Computed values

Task: estimate the DD-PBE0 on HSE06 geometries result for C substituting for O adjacent to F substituting for O in polar orthorhombic HfO2 (Pca21) (S = 1/2 center of charge 0 and roughly C1 symmetry, on one O site coordinated by 3 Hf at 2.10 Å on average and another by 4 Hf at 2.18 Å on average) (remark: this charge is never the stable one; the electron may be partly the host's own).
Answer: net unpaired spin on all carbon atoms combined 0.68 electrons, net unpaired spin on all fluorine atoms combined 0.00 electrons, net unpaired spin on all hafnium atoms combined 0.12 electrons and net unpaired spin on all oxygen atoms combined 0.20 electrons

Task: estimate the r2SCAN on HSE06 geometries result for C on Si's site next to O on C's site in 3C-SiC (F-43m) (3C polytype, charge +1, spin 1/2, about C3v symmetry).
Answer: net unpaired spin on all carbon atoms combined 0.57 electrons, net unpaired spin on all oxygen atoms combined 0.02 electrons and net unpaired spin on all silicon atoms combined 0.41 electrons